{"formula": "orthorhombic AgAuRu2Se5", "sg": "#29", "case": "ISPIN = 1", "xc": "r2SCAN+rVV10", "heat of formation [eV atom⁻¹]": -0.34}
{"formula": "monoclinic Co2MnO5(OH)", "sg": "#8", "xc": "r2SCAN", "heat of formation [eV atom⁻¹]": -1.43}
{"formula": "tetragonal W4B", "sg": "#119", "xc": "r2SCAN", "heat of formation [eV atom⁻¹]": -0.15}
{"formula": "hexagonal ordered Ta0.25Nb0.75BeB", "sg": "#187", "xc": "r2SCAN", "heat of formation [eV atom⁻¹]": -0.72}
{"formula": "tetragonal Ti6CuGa", "sg": "#139", "xc": "r2SCAN", "heat of formation [eV atom⁻¹]": -0.20}
{"formula": "rhombohedral In4Sn3O12", "sg": "#146", "xc": "r2SCAN", "heat of formation [eV atom⁻¹]": -1.79}
{"formula": "trigonal Co3NiIn6", "sg": "#156", "case": "ISPIN = 1", "xc": "r2SCAN", "heat of formation [eV atom⁻¹]": 0.05}
{"formula": "Ta2MoC2", "sg": "P4/nmm", "xc": "r2SCAN", "heat of formation [eV atom⁻¹]": -0.55}